First-principles data

With DD-PBE0 on HSE06 geometries, we obtain for the C-Lu pair (C_O–Lu_Hf) in monoclinic hafnium(IV) oxide (charge +2, spin 1/2, on the O site with 3 Hf at a mean 2.08 Å, about C1 symmetry, nucleus: Hf with 6 O at 2.03 to 2.28 Å and 1 C at 2.50 Å, 2.5 Å from the atom with the most spin) a Voronoi spin population of the atom of 0.052 electrons.
Calculations on the Mg-Sc pair (Mg_Si–Sc_Si) in 4H-carborundum in P63mc (4H polytype, charge -1, spin 1, on the hexagonal site of Si and the quasi-cubic site of Si, about C1 symmetry, nucleus: C with 2 Si at 1.80 to 1.81 Å, 1 Mg at 2.09 Å and 1 Sc at 2.10 Å, with the most spin) with r2SCAN on HSE06 geometries (remark: the ground state is unsure) yield a Voronoi spin population of the atom of 0.577 electrons.
With HSE06, we obtain for Pt on Hf's site in HfZrO4 in Pc (polar orthorhombic phase, Hf and Zr in alternate (001) planes, charge -1, spin 1/2, about C1 symmetry, nucleus: Hf with 7 O at 2.06 to 2.25 Å, 3.57 Å from the atom with the most spin) a Voronoi spin population of the atom of 0.000 electrons.